crystal & space group & system & method & remark & result \\
\hline
CaMnSb2(100) surface & P4/nmm, No. 129 & 6.4 Å thick film & DFT (PBEsol) & not the ground state & density of states within about 0.2 eV of the Fermi level 0.558 states/eV per atom; spin polarisation near the Fermi level -14.79 %; largest spin moment on one atom 2.410 μB \\
CaFe2Si2 & I4/mmm, No. 139 & - & DFT (PBEsol) & - & density of states within about 0.2 eV of the Fermi level 0.833 states/eV per atom; spin polarisation near the Fermi level -43.32 %; largest spin moment on one atom 0.730 μB \\
Ti5In & - & (010) film, about 12 Å thick, with Nb for the outermost Ti & r2SCAN meta-GGA & - & density of states within about 0.2 eV of the Fermi level 1.375 states/eV per atom \\
CaCuP2 & - & (100) film, about 10 Å thick (on the ordered crystal's own axes), with La for the outermost Ca & DFT (PBEsol) & - & density of states within about 0.2 eV of the Fermi level 0.402 states/eV per atom; spin polarisation near the Fermi level 11.92 %; largest spin moment on one atom 0.053 μB \\
Sc3Ag2Ga4 & C2/m & - & DFT (PBEsol) & - & density of states within about 0.2 eV of the Fermi level 0.592 states/eV per atom \\
Ca2AgIn & Pmma & - & DFT (PBEsol) & doubtful & density of states within about 0.2 eV of the Fermi level 0.612 states/eV per atom \\
Fe2CoPdNi2 & - & slab model of the (100) surface, film thickness ~11 Å, plane indexed on the ordered lattice, Au replacing the outermost Ni atoms & BLYP & - & density of states within about 0.2 eV of the Fermi level 0.852 states/eV per atom; spin polarisation near the Fermi level -62.52 %; largest spin moment on one atom 3.086 μB \\
LaAgCu(110) surface & C2/m, No. 12 & 7.7 Å thick film & HSEsol & - & density of states within about 0.2 eV of the Fermi level 0.583 states/eV per atom \\
LaYIrGa(010) surface & Amm2, No. 38 & 8.3 Å thick film & DFT (PBEsol) & - & density of states within about 0.2 eV of the Fermi level 0.881 states/eV per atom \\
NiAuIn2 & - & (11-20) film, about 8 Å thick, with Al for the outermost In & MGGAC & - & density of states within about 0.2 eV of the Fermi level 0.452 states/eV per atom \\
Ba2Sr6Ca & C2/m, No. 12 & - & DFT-LDA & - & density of states within about 0.2 eV of the Fermi level 1.332 states/eV per atom \\
Cu2ZrTe3(001) surface & C2/m, No. 12 & 14.3 Å thick film & r2SCAN meta-GGA & - & density of states within about 0.2 eV of the Fermi level 0.064 states/eV per atom \\
Ta3WMn2 & P4/mmm, No. 123 & - & HSE06 hybrid DFT & - & density of states within about 0.2 eV of the Fermi level 0.413 states/eV per atom \\
CoPdSb2(10-10) surface & P-3m1, No. 164 & 10.3 Å thick film & HSE06 hybrid DFT & - & density of states within about 0.2 eV of the Fermi level 0.331 states/eV per atom \\
In2AlAs3(10-10) surface & P-3m1, No. 164 & 6.8 Å thick film & DFT-LDA & - & density of states within about 0.2 eV of the Fermi level 0.223 states/eV per atom \\
Zn2InSb2(11-20) surface & P-3m1, No. 164 & 6.5 Å thick film & HSE06 hybrid DFT & - & density of states within about 0.2 eV of the Fermi level 0.256 states/eV per atom \\